First-principles data

1. Mn₅Si₃ (manganese silicide) (space group P6₃/mcm), +3% biaxial strain in the (0001) plane, other dimensions held: PBE density of electronic states g(E) within roughly 0.4 eV on either side of the Fermi level 1.332 states/eV per atom, energy difference ΔE with respect to the unstrained lattice 34.19 meV per atom, mean in-plane stress σ_∥ (positive = tensile) 15.00 GPa
2. ordered Ta₁.₅Nb₁.₅CN₂ (space group Pm), -1.5% biaxial strain in the (010) plane, other dimensions held: PBE density of electronic states g(E) within roughly 0.4 eV on either side of the Fermi level 0.237 states/eV per atom, energy difference ΔE with respect to the unstrained lattice 11.94 meV per atom, mean in-plane stress σ_∥ (positive = tensile) -10.93 GPa
3. Y₂Bi₂AsCl (space group P3m1): PBE+D3(BJ) density of electronic states g(E) within roughly 0.4 eV on either side of the Fermi level 0.666 states/eV per atom
4. WMn₃Co₄P₄ (tungsten manganese cobalt phosphide) (space group Pm), +0.75% biaxial strain in the (100) plane: PBE density of electronic states g(E) within roughly 0.4 eV on either side of the Fermi level 0.582 states/eV per atom, DOS spin polarization near E_F -11.13 %, maximum atom-resolved spin moment 2.943 μB, energy difference ΔE with respect to the unstrained lattice 1.340 meV per atom, mean in-plane stress σ_∥ (positive = tensile) 2.631 GPa
5. InB₅N₆ (space group P3m1): PBE density of electronic states g(E) within roughly 0.4 eV on either side of the Fermi level 0.144 states/eV per atom
6. SbNb₂AsO₁₀ (space group Pm): PBE density of electronic states g(E) within roughly 0.4 eV on either side of the Fermi level 0.103 states/eV per atom
7. ZrMo₃S₈ (zirconium molybdenum sulfide) (space group Pmm2): PBE+D3(BJ) (remark: doubtful: the average over energy may be far from the value at the Fermi level itself, and can even change the other way) density of electronic states g(E) within roughly 0.4 eV on either side of the Fermi level 0.303 states/eV per atom
8. Rh2NiAgAl12 (space group I4/mmm), at 4 GPa: PBEsol density of electronic states g(E) within roughly 0.4 eV on either side of the Fermi level 0.344 states/eV per atom